DFT results

Task: estimate the r2SCAN result for a near-interface V_Ga at the Al2O3/In0.5Ga0.5As(001) interface, As-terminated (depth 8.3 Å into In0.5Ga0.5As from interface 1 (top As-terminated In0.5Ga0.5As(001)/Al2O3 interface), bonded to 4 As) (remark: one site in one model; the defect moves or rebonds away from this site; not converged with the cell's size; a broken-symmetry spin state; the same calculation in HSE06 missed its lab check).
Answer: effective Hubbard correlation energy U of the defect at charge 0 -0.24 eV and effective Hubbard correlation energy U of the defect at charge -1 -0.39 eV

Task: estimate the r2SCAN result for interstitial H near the interface of nitrided SiO2 on 4H-SiC(11-20) (depth of 4.9 Å in amorphous SiO2 from interface 2, 1 O neighbor(s) in charge state +1, 1 Si neighbor(s) in charge state -1) (remark: one site in one model; its depth differs with its charge; the same calculation in HSE06 missed its lab check).
Answer: effective Hubbard correlation energy U of the defect at charge 0 -0.91 eV